{"formula": "hexagonal Y2RhGa3", "sg": "P63/mmc", "case": "(10-10)-oriented surface, 4.7 Å film", "xc": "PBEsol", "work function Φ [eV]": 3.0}
{"formula": "hexagonal SrCuGe", "sg": "P-6m2", "case": "(11-20)-oriented surface, 8.3 Å film", "xc": "HSE06", "remark": "doubtful: it includes the strain energy of another functional's geometry", "surface energy σ [J/m2]": 0.9}
{"formula": "tetragonal BeCu2SiTe4", "sg": "I-42m", "case": "point defect Sb_Te, 1 in 16", "xc": "r2SCAN", "lattice parameter along the a axis [Å]": 5.789, "c [Å]": 11.96, "mean distance between the dopant and its 4 nearest neighbours [Å]": 2.512, "ΔV_atom/V_atom [%]": -0.212}
{"formula": "monoclinic Mg2ZrO4", "sg": "C2/m", "case": "(0 1 0)-oriented surface, 8.3 Å film", "xc": "HSE06", "surface energy σ [J/m2]": 1.5}
{"formula": "trigonal SnSi4C3Ge2", "sg": "P3m1", "xc": "GFN1-xTB (tight binding)", "electronic density of states near the Fermi level (within about 0.4 eV) [states/eV per atom]": 0.087}
{"formula": "tetragonal MgGa6Al", "sg": "P4/mmm", "case": "neutral point defect V_Mg, 32-atom cell", "xc": "MS0", "electronic density of states near the Fermi level (within about 0.4 eV) [states/eV per atom]": 0.367}
{"formula": "tetragonal La2RhBi4", "sg": "P-4m2", "xc": "rev-vdW-DF2", "electronic density of states near the Fermi level (within about 0.4 eV) [states/eV per atom]": 0.737}
{"formula": "Zr6CuAs2", "case": "(10-10) film, about 13 Å thick (on the ordered crystal's own axes), with Ti for the outermost Zr", "xc": "PBEsol+DMFT", "largest long-lived d-shell local moment in the paramagnetic state [μ_B]": 0.528, "maximum equal-time d-shell moment [μ_B]": 1.696, "quasiparticle mass renormalisation": 1.147}
{"formula": "monoclinic Hf3PTe3", "sg": "P21/m", "case": "(0 1 0)-oriented surface, 5.7 Å film", "xc": "r²SCAN+SOC", "remark": "doubtful: it includes the strain energy of another functional's geometry", "surface energy σ [J/m2]": 1.0}
{"formula": "monoclinic Cd3Sn2PbAs3Sb3", "sg": "Cm", "xc": "r²SCAN+rVV10+SOC", "remark": "doubtful: it includes the strain energy of another functional's geometry", "mixing energy relative to CdSnAsSb and CdPbAsSb in the R3m structure [meV per atom]": -0.323}
{"formula": "orthorhombic Zn2CdTe3", "sg": "Cmc21", "xc": "CHGNet 0.3.0 (machine-learned potential)", "atomic volume [Å^3/atom]": 32}
{"formula": "hexagonal CaLaPd4Ge2", "sg": "P-6m2", "case": "(11-20)-oriented surface, 10.9 Å film", "xc": "PBEsol", "calculated E_g [eV]": 0.0}
{"formula": "monoclinic PtV2S6", "sg": "C2/m", "case": "sheet, 1 layer", "xc": "r²SCAN+D3(BJ)", "work function Φ [eV]": 5.7}
{"formula": "tetragonal Ti2Co2Cu", "sg": "P4/mbm", "case": "(1 0 0)-oriented surface, 10.0 Å film", "xc": "HISS", "remark": "doubtful: it includes the strain energy of another functional's geometry", "surface energy σ [J/m2]": 2.4}
{"formula": "monoclinic Sc3GeTe2", "sg": "C2/c", "case": "point defect Sb_Ge, 1 in 6", "xc": "HLE17", "electronic density of states near the Fermi level (within about 0.4 eV) [states/eV per atom]": 0.590}
{"formula": "triclinic Pb2Cd2SSe3", "sg": "P1", "case": "neutral point defect V_Se (site 1 of 3), 32-atom cell", "xc": "HSE06", "mean radial displacement of the defect's first coordination shell (positive outward) [Å]": -0.555, "largest displacement of a host atom [Å]": 0.711}
{"formula": "rhombohedral Ag2TeI6", "sg": "R-3", "xc": "HSE06+D3", "remark": "doubtful", "directionally averaged hole effective mass (harmonic mean) [m0]": 0.765}
{"formula": "monoclinic K2Li2ZrTe4", "sg": "C2", "case": "point defect Y_Zr, 1 in 4", "xc": "r²SCAN+rVV10", "calculated largest E_g near the Fermi energy [eV]": 1.751, "calculated E_LUMO − E_HOMO [eV]": 0.000}
{"formula": "cubic MgZr3N", "sg": "Pm-3m", "case": "point defect Bi_Zr, 1 in 24", "xc": "r2SCAN", "substitution energy E_sub [eV]": 3.1}
{"formula": "tetragonal LaIrRhSb2", "sg": "P4/nmm", "xc": "PBEsol", "electronic density of states near the Fermi level (within about 0.4 eV) [states/eV per atom]": 0.635}
{"formula": "orthorhombic TiMo3Te8", "sg": "Pmm2", "case": "point defect I_Te (site 3 of 4), 1 in 16", "xc": "r2SCAN", "remark": "doubtful: it includes the strain energy of another functional's geometry", "substitution energy E_sub [eV]": -0.5}
{"formula": "tetragonal K3MnH5", "sg": "I4/mcm", "case": "neutral point defect V_H (1-fold site), 36-atom cell", "xc": "DD-RSH-CAM", "remark": "not the ground state", "calculated largest E_g near the Fermi energy [eV]": 2.524, "calculated E_LUMO − E_HOMO [eV]": 2.317, "net spin magnetic moment per cell [μ_B]": 19, "max. atomic spin moment m_s [μ_B]": 3.955}
{"formula": "orthorhombic Ga3AlP3Sb", "sg": "Amm2", "case": "point defect Ti_Al, 1 in 4", "xc": "r2SCAN", "lattice parameter along the a axis [Å]": 3.939, "b-axis length [Å]": 8.026, "c [Å]": 11.37, "mean distance between the dopant and its 4 nearest neighbours [Å]": 2.510, "ΔV_atom/V_atom [%]": 0.350}
{"formula": "cubic Hf4PtAu7Al4", "sg": "F-43m", "case": "far pair", "xc": "HSE06", "remark": "doubtful: it includes the strain energy of another functional's geometry", "pair association energy (negative favors association) [eV]": 0.291}
{"formula": "cubic RuCoGaGe", "sg": "F-43m", "case": "(1 1 0)-oriented surface, 10.4 Å film", "xc": "r²SCAN+rVV10", "work function Φ [eV]": 4.9}
{"formula": "c-TiS2", "case": "point defect Ir_Ti, 1 in 16", "xc": "HSE06", "remark": "doubtful: it includes the strain energy of another functional's geometry", "substitution energy E_sub [eV]": 3.6}
{"formula": "Ca2Al3", "sg": "Fdd2", "xc": "PBEsol", "remark": "without LO-TO splitting", "ω_max(Γ) [1/cm]": 354}
{"formula": "monoclinic CuCdAlTe3", "sg": "Cm", "xc": "HSE06", "lattice parameter along the a axis [Å]": 14.55, "b-axis length [Å]": 4.377, "c [Å]": 6.258, "D_calc [g/cc]": 5.398, "average nearest-neighbour interatomic distance [Å]": 2.636, "angle β between the conventional lattice vectors a and c [°]": 115.3}
{"formula": "Fe3Co4Pt2Ni", "sg": "P4mm", "case": "neutral Pt-on-Fe antisite (site 2 of 3), 40-atom cell, from the pure elements", "xc": "r2SCAN", "formation energy [eV]": 0.5}
{"formula": "AlNb2W5", "sg": "Pm", "xc": "MS1", "electronic density of states near the Fermi level (within about 0.4 eV) [states/eV per atom]": 0.668}
{"formula": "tetragonal Hf5Pd3", "sg": "P4/mmm", "case": "(1 1 0)-oriented surface, 4.6 Å film", "xc": "PBEsol", "electronic density of states near the Fermi level (within about 0.2 eV) [states/eV per atom]": 1.071}
{"formula": "Pd2AgSb", "case": "(110) film, about 9 Å thick (on the ordered crystal's own axes)", "xc": "HSE06", "work function Φ [eV]": 4.6}